- InS (#58), point defect Y(In), 1 in 16: PBEsol (remark: doubtful: it relaxed to a cell whose proportions differ from the given one's by over 8%) energy of substitution -2.36 eV
- Al6AsSb5(100) surface (#5), 12.9 Å film: TPSS conduction band minimum below the vacuum level 4.18 eV
- Sr2Cu(101) surface (#140), 10.3 Å film: r2SCAN (remark: doubtful: the cells may differ in a second way, such as a distortion that only some of them made, so their differences needn't come from the stated change) E_vac − E_F 2.53 eV
- Ag5Zn2Ga4 (#2): r2SCAN DOS near E_F (about ±0.4 eV) 0.260 states/eV per atom
- BaPd2Al5 (Immm), (010) surface, 11.0 Å film: BEEF-vdW (remark: doubtful: it includes the strain energy of another functional's geometry) surface energy σ 1.17 J m⁻²
- Ba2Zr3O8 (C2/m): MACE-MPA-0 (machine-learned potential) bulk elastic modulus 95 GPa
- Pd8AuSn6(11-20) surface (#148), 7.8 Å film: BEEF-vdW E_vac − E_F 4.60 eV
- La2SbSe(11-20) surface (#166), 11.1 Å film: HSE06 DOS near E_F (about ±0.2 eV) 0.432 states/eV per atom
- CoS2O6F2 (P-3), sheet, 2 layers: r2SCAN ionisation energy 6.44 eV
- A15 Nb3Ir, point defect As(Ir), 1 in 8: PBEsol DOS near E_F (about ±0.4 eV) 0.773 states/eV per atom
- Cs2RhF4Cl2 (#139): PBEsol cell volume per atom 22.9 Å3/atom
- CsHg2InSe4 (#23), point defect As(Se), 1 in 16: LDA (remark: doubtful: it includes the strain energy of another functional's geometry) energy of substitution 1.78 eV
- inverse perovskite Ca3TlN, point defect Pb(Ca), 1 in 24: LDA (remark: doubtful: it includes the strain energy of another functional's geometry) energy of substitution 1.21 eV
- SrSiV2O8 (P-3): PBEsol (remark: doubtful) directionally averaged hole effective mass (harmonic mean) 1.792 m0
- Mg4Y5Ag (#123): r2SCAN lattice parameter a 3.771 Å, unit-cell parameter c 18.87 Å
- delta′-Ti2N, point defect Sb(Ti), 1 in 20: r2SCAN+D3(BJ)+SOC DOS near E_F (about ±0.4 eV) 0.528 states/eV per atom
- K3Ta2BiO9 (#164), point defect Zr(Ta), 1 in 4: LDA theoretical widest band gap in the vicinity of the Fermi level 1.332 eV, theoretical energy of the lowest unoccupied state relative to the highest occupied state 0.000 eV
- OsTlCl6 (R-3m), neutral Cl-on-Os antisite, 32-atom cell: HISS theoretical widest band gap in the vicinity of the Fermi level 2.389 eV, theoretical energy of the lowest unoccupied state relative to the highest occupied state 2.389 eV, M_tot per cell 3 μ_B, maximum spin magnetic moment on a single atom 2.050 μ_B
- Mg2STe (#122): PBEsol C44 22.02 GPa, Poisson's ratio (Voigt–Reuss–Hill average) 0.358, longitudinal wave velocity of the polycrystalline aggregate 4.556 km s⁻¹, v_t (polycrystal) 2.140 km s⁻¹, Debye temperature from elastic wave velocities 237.9 K
- Al2C (#164): LDA DOS near E_F (about ±0.4 eV) 0.156 states/eV per atom
- Sr2Ti2Bi2OF2(100) surface (#139), 8.1 Å film: r2SCAN avg. NN distance r_NN 2.349 Å, distance between the top and bottom atomic planes of the slab 6.661 Å, shortest nearest-neighbor distance 1.920 Å
- Ta2NbO6(001) surface (#136), 13.0 Å film: r2SCAN surface energy σ 1.91 J m⁻²
- Zr2Ir2NiCuAl2 (#115): HSEsol DOS near E_F (about ±0.4 eV) 0.496 states/eV per atom, isotropic shear modulus μ (Hill approximation) 38.16 GPa, Young's modulus (Voigt–Reuss–Hill average) 107.5 GPa, C11 244.9 GPa, C12 163.2 GPa, C13 180.9 GPa
- chalcopyrite AgAlS2 (#122), point defect Ca(Ag), 1 in 8: r2SCAN theoretical widest band gap in the vicinity of the Fermi level 2.403 eV, theoretical energy of the lowest unoccupied state relative to the highest occupied state 0.000 eV [experiment: undoped AgAlS2 (chalcopyrite, I-42d): band gap = 3.13 eV]
- TiWN(110) surface (#109), 6.0 Å film: LDA DOS near E_F (about ±0.2 eV) 0.863 states/eV per atom
- TaMn2Si(110) surface (#225), 8.2 Å film: PBEsol magnetic moment 0.46 μB per atom
- Ir2Co4Pt(100) surface (#44), 6.5 Å film: PBEsol DOS near E_F (about ±0.2 eV) 1.361 states/eV per atom, spin polarisation in the vicinity of the Fermi level -24.19 %, maximum spin magnetic moment on a single atom 1.901 μ_B
- CdHg2S3 (#5), point defect Va(S) (q = 0) (3-fold site), 24-atom cell: OFR2 theoretical widest band gap in the vicinity of the Fermi level 1.573 eV, theoretical energy of the lowest unoccupied state relative to the highest occupied state 1.573 eV
- Y6AuAg5 (#10): PET-OMat-S (machine-learned potential) cell volume per atom 24.0 Å3/atom
- Fe6Co3Pt4Ni3 (Cmmm): r2SCAN lattice parameter a 7.308 Å, lattice constant b 7.368 Å, unit-cell parameter c 7.452 Å
- CaCuAs (#194), point defect Te(As), 1 in 8: r2SCAN energy of substitution 0.86 eV
- Cs2SiF6 (#225), point defect Al(Si), 1 in 4: r2SCAN lattice parameter a 8.905 Å, average of the 6 shortest interatomic distances from the doping site 1.798 Å, atomic volume change ΔΩ/Ω_0 0.680 %